Calculated properties

PBEsol gives the (010) surface of ZrRhAs in Pnma (5.9 Å film) a near-Fermi-level density of states (DOS, window half-width ≈ 0.2 eV) of 0.659 states/eV per atom.
r2SCAN predicts that trigonal Cd3HgTe4 (cadmium mercury telluride) in P3m1 has a lattice constant a of 4.635 Å and a c-axis lattice parameter of 15.20 Å.
r2SCAN gives a neutral Fe-on-Al antisite in Fe5Al3 in Im-3m (32-atom cell) a near-Fermi-level density of states (DOS, window half-width ≈ 0.4 eV) of 0.723 states/eV per atom, a spin polarization ratio near the Fermi energy of -52.75 %, a net spin magnetization integrated over the cell of 51.33 Bohr magnetons and a max. atomic spin moment ms of 2.786 Bohr magnetons.
PBEsol+SOC predicts that an Y-for-Pt substitution in fct PtCo (1 out of 16) has a near-Fermi-level density of states (DOS, window half-width ≈ 0.4 eV) of 1.249 states/eV per atom, a net spin magnetization integrated over the cell of 34.12 Bohr magnetons, a max. atomic spin moment ms of 1.850 Bohr magnetons and a magnitude of the largest atomic orbital magnetic moment of 0.101 Bohr magnetons.
PET-OMAD-S (machine-learned potential) gives a neutral Cu vacancy in LuScCu2O2Se2 in P4mm (32-atom cell, from the pure elements) an E_form of 0.1 eV.
HSE06+D3 predicts that a sheet of HRhS2 in Pmn21 (1 layer) has a calculated E_gap of 1.7 eV.
HSE12s predicts that the (100) surface of Cu5Zn2Al in I4/mmm (5.6 Å film) (remark: doubtful) has a near-Fermi-level density of states (DOS, window half-width ≈ 0.2 eV) of 0.245 states/eV per atom.
PBEsol gives the (110) surface of Nb4CrN5 in I4/m (9.7 Å film) a near-Fermi-level density of states (DOS, window half-width ≈ 0.2 eV) of 0.507 states/eV per atom, a spin polarization ratio near the Fermi energy of 2.55 % and a max. atomic spin moment ms of 1.516 Bohr magnetons.
r2SCAN-L predicts that a Sb-for-Te substitution (site 1 of 3) in rhombohedral SnPb3SeTe3 in R3m (1 out of 12) has a calculated E_gap (HOMO-LUMO) of 0.000 eV.
r2SCAN gives a P-for-O substitution (next to 1 Mo, 1 Ti and 1 V) in orthorhombic V2TiMoO8 (vanadium titanium molybdenum oxide) in Immm (1 out of 24) a ΔE_sub of 6.3 eV.
PBEsol predicts that the (110) surface of NbN in I41md (6.1 Å film) has an ionization potential of 3.0 eV.
HSE06 predicts that neutral As on the P site in orthorhombic Ga3PAs2 in C2221 (24-atom cell, μi = μi(pure element)) (remark: doubtful: it includes the strain energy of another functional's geometry) has an E_form of 0.1 eV.